Calculations on free carriers (electrons) in magnesium niobate (Pbcn) with r2SCAN+SOC (remark: The electrons are so heavy that they may hop rather than move in bands, which the calculation assumes) yield a Seebeck coefficient at 300 K (doping 1e+18 per cm³) of -757 μV/K, a Seebeck coefficient at 300 K (doping 1e+19 per cm³) of -558 μV/K, a Seebeck coefficient at 300 K (doping 1e+20 per cm³) of -362 μV/K and a Seebeck coefficient at 300 K (doping 1e+21 per cm³) of -174 μV/K.

With PBEsol+U, we obtain for BiFeO3 (R3m) (remark: signs depend on the cell's orientation) a piezoelectric stress coefficient (e15) of 3.45 C/m², a piezoelectric stress coefficient (e22) of -1.15 C/m², a piezoelectric stress coefficient (e31) of 1.87 C/m² and a piezoelectric stress coefficient (e33) of 1.75 C/m².

Calculations on VHgO$_{3}$ (P$\bar{1}$) (calculated at 300 K) with r2SCAN+rVV10 yield a lattice thermal conductivity of 2.1 W/(m K), an isotopically pure lattice thermal conductivity of 2.1 W/(m K), a lattice thermal conductivity in 100 nm grains of 1.9 W/(m K), a lattice thermal diffusivity of 0.93 mm²/s, an isochoric heat capacity of 2.26 MJ/(m³ K) and a heat capacity weighted anharmonic linewidth percent of frequency of 3.2.

Calculations on free carriers (electrons) in Sn$_{2}$MgO$_{5}$ (Cmcm) with HSE06+SOC yield a Seebeck coefficient at 300 K (doping 1e+18 per cm³) of -340 μV/K, a Seebeck coefficient at 300 K (doping 1e+19 per cm³) of -157 μV/K and a Seebeck coefficient at 300 K (doping 1e+20 per cm³) of -43 μV/K.

With r²SCAN, we obtain for RuSbAs (Pmn2$_{1}$) (remark: signs depend on the cell's orientation) a piezoelectric stress coefficient (e15) of 0.04 C/m², a piezoelectric stress coefficient (e24) of 0.06 C/m², a piezoelectric stress coefficient (e31) of -0.08 C/m², a piezoelectric stress coefficient (e32) of -0.09 C/m² and a piezoelectric stress coefficient (e33) of 0.12 C/m².

Calculations on manganese tellurite (Pnma) with r2SCAN+U and HSE06 yield a highest polar longitudinal frequency of 732 cm-1.

With r²SCAN, we obtain for lithium tellurate (P4$_{1}$22) (calculated at 600 K) a median free path (heat carriers) of 18 nm, a median speed (heat carriers) of 2.8 km/s and a median lifetime (heat carriers) of 5.5 ps.

With r²SCAN, we obtain for the inner-shell 3d electrons of Sn atoms in kagome Sn$_{2}$Fe$_{3}$ (R$\bar{3}$m) (reference: white tin, in space group 141) a binding energy from the Fermi level of 484.91 eV, a binding energy shift of 0.01 eV, an initial state part of the shift of -0.12 eV and a screening part of the shift of 0.13 eV.

With r²SCAN, we obtain for Sr2YbTaO6 (P21/c) (at 600 K) a cubic forces at classical thermal displacements percent of harmonic of 22, a four phonon percent of heat carrying phonons scattering of 14 and a tunnelling percent of conductivity of 32.

Calculations on MgIn2S4 (Fd-3m) with r²SCAN yield an electron Frohlich coupling of 1.04, an electron polaron binding of 43 meV, an electron polaron mass of 0.48 m_e and a mean longitudinal polar phonon of 41 meV.

Calculations on V$_{2}$MnSe$_{2}$S$_{2}$ (C2/m) with r²SCAN yield a mean phonon frequency of 196 cm-1, a Debye temperature of the mean phonon frequency of 377 K, a widest phonon gap of 0 cm-1, a zero point energy of 36.5 meV/atom and an isochoric specific heat at 298 K of 0.424 J/(g K).

Calculations on FeSeS (P2$_{1}$/c) (calculated at 300 K) with r²SCAN yield a lattice thermal conductivity within one 100 nm grain (a) of 13 W/(m K), a lattice thermal conductivity within one 100 nm grain (b) of 14 W/(m K) and a lattice thermal conductivity within one 100 nm grain (c) of 14 W/(m K).

Calculations on copper(II) hexafluoroantimonate (P$\bar{1}$) with r2SCAN+rVV10 and HSE06 yield an electronic permittivity of 2.20, an ionic permittivity of 2.43, a refractive index of 1.48, a birefringence of 0.020, a reflectance below the gap of 0.038 and an electronic polarisability of 13.0 Å³ per formula unit.

Calculations on KReF8 (P4/nmm) with r²SCAN yield a mean on site force constant (K) of 21 N/m, a mean on site force constant (Re) of 991 N/m and a mean on site force constant (F) of 192 N/m.

Calculations on VZnSF$_{5}$ (P$\bar{1}$) with r2SCAN+U and PBEsol+U yield a highest polar longitudinal frequency of 694 cm-1.

With r2SCAN+rVV10 and r2SCAN, we obtain for rock-salt RbI (Fm-3m) an electron Frohlich coupling of 2.80, an electron polaron binding of 39 meV, an electron polaron mass of 0.59 m_e, a hole Frohlich coupling of 6.43 and a mean longitudinal polar phonon of 13 meV.